{"formula": "ordered Cs0.5K0.5LiTe", "sg": "No. 99", "xc": "PBEsol", "atomic volume [Å3/atom]": 32.2}
{"formula": "BiCu2Hg", "sg": "No. 59", "xc": "N12", "atomic volume [Å3/atom]": 19.7}
{"formula": "Ba6Sr2MgCa3", "sg": "Imm2", "xc": "PBEsol", "atomic volume [Å3/atom]": 48.1}
{"formula": "VMoTe4", "sg": "No. 187", "xc": "optB86b-vdW", "atomic volume [Å3/atom]": 25.2}
{"formula": "PdCo3Ni2", "sg": "No. 187", "case": "under biaxial strain of -1% in the (11-20) plane", "xc": "PBEsol", "atomic volume [Å3/atom]": 11.1}
{"formula": "NaIn2I3", "sg": "Immm", "case": "-3% biaxial strain in the (010) plane", "xc": "SCAN+rVV10", "atomic volume [Å3/atom]": 36.5}
{"formula": "BiLi4K2As", "sg": "No. 25", "xc": "PBEsol+D3", "atomic volume [Å3/atom]": 24.7}
{"formula": "ZnCd2S3", "sg": "No. 186", "xc": "PBEsol", "atomic volume [Å3/atom]": 22.8}
{"formula": "AlCuC4N4", "sg": "No. 215", "xc": "SevenNet-0 (machine-learned potential)", "atomic volume [Å3/atom]": 20.5}
{"formula": "Pt3PdTi4Ge4", "sg": "No. 215", "xc": "r²SCAN", "atomic volume [Å3/atom]": 17.5}
{"formula": "ordered ZnSn0.5Si0.5As2", "sg": "No. 121", "xc": "MACE-MPA-0 (machine-learned potential)", "atomic volume [Å3/atom]": 24.2}
{"formula": "ordered Sr0.5Ca0.5IrSi", "sg": "No. 99", "xc": "HSE06", "atomic volume [Å3/atom]": 22.1}